{"compound": "(100)-oriented CoPt3 surface", "space_group": "I4/mmm", "system": "3.8 Å film", "method": "r2SCAN", "vacuum work function [eV]": 5.3}
{"compound": "As4Cd", "space_group": "P21/c", "method": "r2SCAN", "atomic volume [A^3/atom]": 25}
{"compound": "Fe5Si", "space_group": "P-3m1", "method": "PBEsol", "remark": "without LO-TO splitting", "highest phonon wavenumber at q = 0 (without LO–TO splitting) [1/cm]": 350}
{"compound": "ClEu2H3", "space_group": "P-3m1", "system": "neutral missing H atom (12-fold site), 24-atom cell", "method": "PBEsol", "average outward displacement of the defect's nearest neighbors [Å]": -0.012, "maximum host-atom displacement Δr_max [Å]": 0.078}
{"compound": "spinel Cu2GeO4", "system": "Se atom occupying a Cu lattice site, 1 in 8", "method": "r2SCAN+rVV10", "remark": "not the ground state; doubtful", "computed maximum bandgap in the neighbourhood of the Fermi energy [eV]": 0.467}
{"compound": "Au2Sc2Zn3", "system": "thin (100)-oriented layer, about 9 Å thick (on the ordered crystal's own axes), with Pt for the outermost Au", "method": "r2SCAN", "computed band-gap energy [eV]": 0.0}
{"compound": "InIr2Zr", "space_group": "P4/mmm", "method": "BEEF-vdW", "density of states within about 0.4 eV of the Fermi energy [states/eV per atom]": 0.406}
{"compound": "G-phase Al16Ni7Ti6", "system": "Co atom occupying a Ni lattice site (site 1 of 2), 1 in 7", "method": "HISS", "density of states within about 0.4 eV of the Fermi energy [states/eV per atom]": 0.235}
{"compound": "CGa2NSc4", "space_group": "P-3m1", "method": "optB88-vdW", "density of states within about 0.4 eV of the Fermi energy [states/eV per atom]": 0.528}
{"compound": "Pb2CdSSe2", "space_group": "Imm2", "system": "neutral Cd interstitial, 30-atom cell, from the pure elements", "method": "LDA", "remark": "doubtful: it includes the strain energy of another functional's geometry", "defect formation energy [eV]": 1.1}
{"compound": "(100)-oriented CuNi2Zr surface", "space_group": "I4/mmm", "system": "3.8 Å film", "method": "r2SCAN+rVV10", "surface energy [J/m²]": 2.3}
{"compound": "KInSe", "space_group": "Cmcm", "method": "r2SCAN+D3(BJ)", "remark": "doubtful: it includes the strain energy of another functional's geometry", "formation energy [eV/atom]": -1.0}